At the LDA level, Hf2ZnN (P63/mmc) (at 4.5 GPa) shows an atomic volume of 14.5 Å^3/atom. According to PBEsol, Pb3Sn2Se4Te (R3m) (+6.75% shear strain between [0001] and [1-100]) (remark: without LO-TO splitting) has a highest phonon wavenumber at q = 0 (without LO–TO splitting) of 162 cm⁻¹. According to mBEEF, NaAl2S3I (Cm, monoclinic) (-2.25% biaxial strain in the (001) plane) (remark: doubtful: the cell may not be fully relaxed) has an atomic volume of 25.9 Å^3/atom. According to PBEsol0, Na2TlNbO4 (I-42m, tetragonal) (-2% biaxial strain in the (001) plane) has a calculated Eg of 5.11 eV. At the PBEsol level, V2Sn (I4/mmm, tetragonal) (at 3 GPa) shows an atomic volume of 15.1 Å^3/atom. At the PET-MAD-S 1.6 (machine-learned potential) level, KAg2AlF6 (Fm-3m, cubic) shows a ΔHf of -2.53 eV atom⁻¹. According to PET-MAD-S 1.6+D3(BJ) (machine-learned potential), Ba2LaNbO6 (C2/m, monoclinic) (+1% uniaxial strain along [010]) has an E(ε) − E(0) of 0.669 meV per atom and a uniaxial stress (tension positive) of 1.344 GPa. At the TM level, iron diantimonide (I4/mcm, tetragonal) shows a net magnetic moment μ of 0.74 Bohr magnetons per atom. At the HSE06 level, CaLa (P-3m1, trigonal) shows a density of states within about 0.2 eV of the Fermi energy of 1.129 states/eV per atom and an average Fermi velocity of 2.940 10⁵ m/s. At the HSE06 level, Zn2HgSnS4 (Pmm2, orthorhombic) shows a ΔHf of -0.40 eV atom⁻¹. At the revPBE0+SOC level, NaSc2BiO6 (R3, rhombohedral) (at 4 GPa) shows a calculated minimum direct band gap of 4.394 eV. According to r2SCAN, YGaH6 (R-3m, rhombohedral) (remark: without LO-TO splitting) has a highest phonon wavenumber at q = 0 (without LO–TO splitting) of 1637 cm⁻¹. At the LDA level, Na2Rb2SSe (P4mm, tetragonal) shows a calculated Eg of 1.13 eV. At the mBEEF level, W2AlC (P6_3/mmc, hexagonal) (-1.5% biaxial strain in the (10-10) plane) shows an atomic volume of 12.7 Å^3/atom. According to PBEsol, KLa2NbO6 (C2/m) (+2% biaxial strain in the (001) plane, other dimensions held) (remark: without LO-TO splitting) has a highest phonon wavenumber at q = 0 (without LO–TO splitting) of 770 cm⁻¹. According to r2SCAN, BaMgZnAl (F-43m, cubic) (at 1.5 GPa) has a density of states within about 0.2 eV of the Fermi energy of 0.428 states/eV per atom and an average Fermi velocity of 7.317 10⁵ m/s. According to r2SCAN, GaBN2 (P-4m2, tetragonal) (remark: doubtful: the cell and its end members may not have kept one structure) has an enthalpy of mixing ΔH_mix from the F-43m end members GaN and BN of 348.9 meV per atom. According to AFQMC, AlSiP (Cm, monoclinic) has an energy of cohesion of 4.415 eV atom⁻¹. According to r2SCAN, AgCuCo2O4 (P-6m2, hexagonal) has a θD from elastic constants of 464.8 K. According to PBEsol, BaInAl2Ge (Imm2) has a density of states within about 0.2 eV of the Fermi energy of 0.372 states/eV per atom, a Drude plasma energy ħω_p averaged over directions of 4.181 eV and a product of resistivity and electron mean free path, averaged over directions of 21.13 10⁻¹⁶ Ω m². According to SevenNet-0 (machine-learned potential), L12 TiIr3 (Pm-3m, cubic) (-1% biaxial strain in the (001) plane) has a lowest zone-centre optic mode frequency (negative when imaginary) of 74.25 cm⁻¹. According to r2SCAN+D3(BJ), Li2CdSiSe4 (I-4, tetragonal) has a lowest zone-centre optic mode frequency (negative when imaginary) of 57.73 cm⁻¹, a mean electronic dielectric constant ε∞ of 5.016, a directionally averaged long-wavelength refractive index of 2.240 and a double refraction (ne − no) of 0.068. At the LDA level, GaCl2I (C2/m) (remark: doubtful: it relaxed to a cell whose proportions differ from the given one's by over 8%) shows a lowest zone-centre optic mode frequency (negative when imaginary) of 38.35 cm⁻¹. At the HSE06 level, Nb3W (Pm-3n, cubic) (remark: without LO-TO splitting) shows a highest phonon wavenumber at q = 0 (without LO–TO splitting) of 244 cm⁻¹.